DFT results

optB88-vdW//r2SCAN+rVV10 run on β-Si₃N₄(0001) surface with OH and NH densities of 6.0 and 6.0 nm⁻², respectively, reaction O-H* + Hf(NMe2)4 → O-Hf(NMe2)3* + HNMe2 (Hf(NMe2)4 = tetrakis(dimethylamido)hafnium) at a full inhibitor layer of (dimethylamino)trimethylsilane (bound by SiMe3(NMe2) + H* → SiC3H9* + C2H7N; 2.0 per nm²), less one molecule per cell,, 1.50 nm² periodic slab model (remark: not checked against measurements; from a constrained structure, not a true saddle; the slab has a lower form) finished: ΔE_TS (vs. separated reactants) = -1.47 eV, surface reaction barrier starting from the adsorbed state = 0.10 eV, transition-state energy difference between the inhibited and uninhibited surfaces (inhibited − uninhibited, each at its best site) = -0.34 eV
LAK on r2SCAN geometries run on amorphous phase of In-Ga-Zn-O with 1:3:6 cation stoichiometry, O atom (bonded to 1 Ga and 3 Zn; 3.23 Å from the defect) at an O vacancy (charge 0; the missing O was bonded to 1 Ga and 3 Zn; nearest metals Ga at 1.6 Å, Zn at 1.6 Å, Zn at 1.9 Å, Zn at 2.5 Å and Zn at 3.3 Å) (remark: such values missed their lab check; a learned potential made the glass; the sign means little, as η is near 1) finished: ¹⁷O quadrupole coupling constant (C_Q) = 3.21 MHz
HSE run on O-deficient, Ba-doped monoclinic Hf₀.₅Zr₀.₅O₂ (P21/c), 3.12% of cation sites holding Ba and 1.56% of O sites empty for charge neutrality, fully relaxed, single Zr₁₆Hf₁₅BaO₆₃ SQS finished: tr(ε^S)/3 (static, relative) = 18.6, minimum principal value of the static relative permittivity tensor at fixed strain = 15.8, middle principal static relative permittivity at fixed strain = 19.6, largest principal low-frequency dielectric constant, clamped (fixed strain) = 20.4
LDA on r2SCAN+rVV10 geometries run on a free-standing (-111) film of 6 cation layers cut from monoclinic (P21/c) ZrO2, bare, doped with 2 Y for Zr and 1 O vacancy per 44 Å² cell, dopants in the second cation layer (remark: not checked against measurements) finished: doping reaction energy (reactant: bixbyite Y₂O₃, by-product: monoclinic ZrO₂) = 0.274 eV per Y, E_vac offset change vs. undoped film (dopant-side face − far face) = -0.47 eV
PBE0-D3(BJ) run on gas-phase reaction AlH2Cl → AlCl + H2 (remark: the same calculation in ωB97M-V missed its lab check on main-group barriers) finished: activation enthalpy at 298 K (one step) = 301.6 kJ mol⁻¹, single-step activation entropy at 298 K and 1 bar = 12 J/(mol K)
rev-vdW-DF2//r2SCAN+rVV10 run on Si(111) surface with each topmost Si atom bonded to one H atom, etch step (*Si)Si(OH)3 → *Si(OH) + Si(OH)2(g) (Si(OH)2 leaving), lateral cell size: 1.15 nm² (remark: r2SCAN+rVV10 missed its lab check on barriers; a lower path may exist; the products lie above the transition state; the saddle covers only part of the step) finished: kinetic barrier = 1.71 eV, overall E_a (max. rise from any state to a later one, incl. desorption) = 1.98 eV
optB88-vdW//rev-vdW-DF2 run on adlayer of hfac on Ru(0001), 1.59 nm² cell, hfac: hexafluoroacetylacetonate (remark: not checked against measurements) finished: integral formation energy per adsorbate at 0.6 nm⁻² coverage, vs. H₂O(g), CH₄(g), HF(g) and H₂(g) = 7.38 eV, integral formation energy per adsorbate at 1.3 nm⁻² coverage, vs. H₂O(g), CH₄(g), HF(g) and H₂(g) = 7.36 eV, integral formation energy per adsorbate at 1.9 nm⁻² coverage, vs. H₂O(g), CH₄(g), HF(g) and H₂(g) = 7.38 eV, integral formation energy per adsorbate at 2.5 nm⁻² coverage, vs. H₂O(g), CH₄(g), HF(g) and H₂(g) = 7.77 eV, integral formation energy per adsorbate at 3.1 nm⁻² coverage, vs. H₂O(g), CH₄(g), HF(g) and H₂(g) = 8.18 eV
r²SCAN run on amorphous phase of In-Ga-Zn-O with 1:2:1 cation stoichiometry, O atom (bonded to 1 Ga and 3 Zn; 3.53 Å from the defect) at an O vacancy (charge +2; the missing O was bonded to 1 In, 2 Ga and 1 Zn; nearest metals Ga at 2.4 Å, Zn at 2.5 Å, In at 2.5 Å, Ga at 2.8 Å and Ga at 3.6 Å) (remark: such values missed their lab check; a learned potential made the glass) finished: ¹⁷O quadrupole coupling constant (C_Q) = -3.06 MHz, quadrupolar asymmetry = 0.12
PBEsol on rescaled r2SCAN geometries run on MoSi₂ (molybdenum disilicide) (space group I4/mmm), freestanding 1.19-nm-thick (101)-oriented thin film, 12 atomic layers thick, terminated on each side by Si 0.99 Å above the next Mo plane before relaxation, current in the [010] direction at 300 K (remark: not checked against measurements) finished: ballistic conductance per unit width for a Fermi level shift of -0.2 eV = 8.42 G₀/nm, ballistic conductance per unit width for a Fermi level shift of -0.1 eV = 8.31 G₀/nm, ballistic conductance per unit width for a Fermi level shift of +0.1 eV = 6.72 G₀/nm, ballistic conductance per unit width for a Fermi level shift of +0.2 eV = 5.25 G₀/nm
rev-vdW-DF2 run on Br-precovered Mo(110) (3.6 Br per nm²) with adsorbed SiH₄, periodic surface cell of 1.12 square nanometres (remark: an adsorbed state may be short-lived; it may split as it lands) finished: total net Bader charge summed over the adsorbate atoms = -0.64 e, change in work function due to adsorption = 0.00 eV, highest harmonic vibrational frequency of the adsorbate = 2143 1/cm
r2SCAN+rVV10 run on polar o-phase ZrO₂ with Ce on 6.25% of cation sites, the dopants occupying neighbouring cation planes one after another, perpendicular to the Pca2_1 c axis, Zr₃₀Ce₂O₆₄ cell at zero stress, coherent polarization reversal via the tetragonal structure (remark: this method missed its lab check; real films switch at far lower fields) finished: intrinsic coercive field from max. dE/dP along the path, forward switching = 8.2 MV/cm, backward intrinsic coercive field (maximum-slope estimate from the switching path) = 8.3 MV/cm
transition-state theory on r2SCAN+rVV10 run on amorphous Si₄₀O₇₀ (SiOₓ, x = 1.75), one Ar atom, passing through a ring of 7 Si and 7 O at one periodic cell's bottleneck, centred 1.89 Å from the nearest atom of the undisturbed structure, closest contact 2.57 Å between Ar of the gas and O of the glass (remark: not checked against measurements; the glass is a bond-switching model; may hold only below about 10^5 Pa; uncertain by an order of magnitude or more; a real film may be far more permeable) finished: log10 P at 25 °C for that cell (dilute-gas permeability P in mol/(m·s·Pa)) = -39.9